Simulation summary

We ran PBE on WMoP2As2 (space group P1, no. 1) and found that its average DOS within approximately ±0.4 eV of the Fermi level is 0.217 states/eV per atom. We ran PBE+D3(BJ) on $\mathrm{Mo_{Nb}}$ in NbLuSe$_4$ (space group P$\bar{6}$m2) (1-in-4 doping, with -1% equibiaxial strain parallel to (0001)) (remark: doubtful) and found that its average DOS within approximately ±0.4 eV of the Fermi level is 0.727 states/eV per atom. When $\mathrm{Sn_{Ta}}$ in NbTaTiC$_3$ (space group P3m1) (1 of 4 replaced) is calculated with LDA, the average DOS within approximately ±0.4 eV of the Fermi level is 0.307 states/eV per atom. We ran PBEsol on $\mathrm{Sb_{Ge}}$ in A15 Nb$_3$Ge (25% Sb doping) (remark: doubtful) and found that its average DOS within approximately ±0.4 eV of the Fermi level is 0.901 states/eV per atom.